| Formula | Symmetry | System | Theory | Remark | εzz (z normal to the (001) plane) [%] |
|---|---|---|---|---|---|
| MnMgSe2 | P-4m2 | +1% (001) biaxial strain | DFT (PBEsol) | - | -1.534 |
| Ta2VO6 | P42/mnm | +1% biaxial strain in the (001) plane | r2SCAN meta-GGA | not the ground state | -0.704 |